DFT results

crystal	symmetry	method	result
Y$_3$Rh$_2$Sb$_3$	R-3m	r2SCAN, harmonic	lowest optical phonon frequency ω$_{opt}$(Γ) in r2SCAN (< 0 if imaginary) 66 1/cm; frequency of the top phonon branch at Γ at the r2SCAN level, ignoring LO-TO splitting 197 1/cm; minimum r2SCAN phonon frequency at cell-doubling zone-boundary points (negative if imaginary) -14 1/cm; r2SCAN most negative phonon frequency (0 if no imaginary modes) -14 1/cm; highest phonon frequency calculated with r2SCAN 207 1/cm
VSi$_6$C$_6$HS$_2$	P3m1	r²SCAN	ρ 3.13 g cm⁻³; E$_{compound}$ − E$_{competing}$ phases 62 meV per atom; cohesive energy 5.82 eV/atom; N(E$_F$) 0.07 per eV per atom
NdNi2O6Sb	C2/m, no. 12	r2SCAN+U+rVV10	enthalpy of formation -2.00 eV/atom
Zn$_3$WO$_5$	Cmc2$_1$	r²SCAN	enthalpy of formation -1.63 eV/atom